## LaLuGa2O6 (space group P4/mmm)
SevenNet-0 (machine-learned potential) results
Hill-averaged shear modulus GH: 46.52 GPa
polycrystalline Young's modulus (Hill): 128.7 GPa
C11: 284.1 GPa
C12: 142.8 GPa
C13: 124.9 GPa
C33: 304.5 GPa

## Li3In (space group I4/mmm, #139)
GGA-PBE results
calculated VBM–CBM gap: 0.00 eV

## BaCuGaP2 (space group I-4m2, #119)
PBE+D4 results
remark: doubtful
D(E) averaged from about 0.2 eV below to about 0.2 eV above EF: 0.104 states/eV per atom

## NaNbS2 (space group P63/mmc, #194), +3% equibiaxial strain in (10-10), other strain components zero
GGA-PBE results
lowest optical phonon frequency at Γ (imaginary shown as negative): 41.66 cm⁻¹

## β-quartz SiO2, biaxial ε∥ = -2%, (0001) plane
non-SCC DFTB (tight binding) results
strain energy: 4.478 meV per atom
⟨σ∥⟩ (tension positive): -2.744 GPa

## Rb3Cl2I (space group P-6m2, #187)
LDA results
B0: 19 GPa

## ordered Sn0.5Ge0.25Si0.25 (space group P3m1, #156), uniaxial [0001] strain of +2%
GGA-PBE results
D(E) averaged from about 0.2 eV below to about 0.2 eV above EF: 0.265 states/eV per atom
uniaxial tensile stress (negative in compression): 1.589 GPa

## YSc5N6 (space group P-3m1)
MACE-MPA-0 (machine-learned potential) results
B0: 183 GPa